DFT results

- clean monoclinic HfO<sub>2</sub>(-111) slab, Si atom (bonded to 2 H and N, and to O of the surface) of intact adsorbed trisilylamine, surface concentration Γ = 0.76 nm⁻²: HSE06 ΔSCF on r²SCAN+rVV10 geometries (remark: its lab check passed, but had no case like this; at best metastable, as a reacted form is lower) BE(Si 2p3/2) relative to E<sub>vac</sub> of the surface prior to adsorption (single-line experimental calibration) 106.17 eV
- SiO<sub>2</sub>(101) (α-cristobalite, OSiMe3: 2.4 nm⁻², OH: 2.4 nm⁻²), C atom (in a molecule with no bond to the surface; bonded to 3 H and C; one of 3 alike) of intact adsorbed tBuCOOH, surface concentration Γ = 0.61 nm⁻²: r²SCAN ΔSCF on r²SCAN+rVV10 geometries (remark: not checked against measurements; one of several forms of this termination; at best metastable, as a reacted form is lower) core-level C 1s binding-energy shift (relative to C bonded to 3 H and C in gaseous tBuCOOH, a mean over 3 such atoms) -0.75 eV, initial-state part of the C 1s shift (relative to C bonded to 3 H and C in gaseous tBuCOOH, a mean over 3 such atoms) -0.04 eV, final-state (screening) part of the C 1s shift (relative to C bonded to 3 H and C in gaseous tBuCOOH, a mean over 3 such atoms) -0.71 eV